Calculations on Ge$_{5}$Se$_{4}$S (C2/m, #12) with r2SCAN+rVV10 yield a volumetric mass density of 5.07 g cm⁻³, a formation energy ΔE$_{cp}$ relative to the most competing phases of 9 meV atom⁻¹ and a cohesion energy of 3.66 eV per atom.
Calculations on CuSe2 (R-3m) (no spin) with r2SCAN+rVV10 yield a volumetric mass density of 6.02 g cm⁻³, a cohesion energy of 3.29 eV per atom and a DOS(E$_{F}$) of 0.45 per eV per atom.